Crystal	Space group	Method	Result
Fr1 Ge1 H3	Pmn2₁	r2SCAN+rVV10	mean Bader effective charge QB of Fr 0.82 e; mean Bader effective charge QB of Ge 0.51 e; mean Bader effective charge QB of H -0.44 e
Fe1 Ru1 Si2	P4/mmm	r2SCAN	mean Bader effective charge QB of Fe -0.36 e; mean Bader effective charge QB of Ru -0.86 e; mean Bader effective charge QB of Si 0.61 e